tetragonal Ga4V2Er [I4/mmm, no. 139] by r²SCAN => electric field gradient (EFG) Vzz at vanadium nuclei -4.63 ×10²¹ V/m², η of the EFG at V 0.00, magnitude of the V quadrupole coupling constant 5.83 MHz, highest nuclear quadrupole resonance frequency of vanadium 1.25 MHz, electric field gradient (EFG) Vzz at gallium nuclei -6.10 ×10²¹ V/m², η of the EFG at Ga 0.01